Compound  Symmetry  Method  Result
Rb3Mo2Br9  P63/mmc  r²SCAN+U+rVV10 shifted to the HSE06 gap  n∞ 1.94; optical dielectric constant 3.76; real part of the complex refractive index at 589 nm 2.01; static electronic birefringence 0.019; Δn at 589 nm 0.023; Abbe number Vd 18
monoclinic Ca2RuSbO6  P21/c, monoclinic  r²SCAN shifted to the HSE06 gap  n∞ 2.25; optical dielectric constant 5.05; real part of the complex refractive index at 589 nm 2.52; static electronic birefringence 0.028; Δn at 589 nm 0.167; photon energy at which the direct absorption coefficient reaches 1 μm⁻¹ 2.26 eV